Computed values

At the r2SCAN+rVV10 level, the reaction Hf(NMe2)4 → HfC6H18N3* + C2H6N* (Hf(NMe2)4 = tetrakis(dimethylamido)hafnium) at a full inhibitor layer of (dimethylamino)trimethylsilane (bound by SiMe3(NMe2) → SiC3H9* + C2H6N*; 1.1 per nm²) on Mo(110), with half a layer of O in threefold hollows (2×1) (1.82 nm² cell) (remark: the inhibitors move aside, over an unknown barrier) shows a transition-state Bader charge of the reacting Mo atom of 0.52 e, a transition-state Bader charge of the reacting O atom of -1.21 e, a transition-state Bader charge of the reacting Hf atom of 2.47 e and a transition-state Bader charge of the reacting N atom of -1.21 e.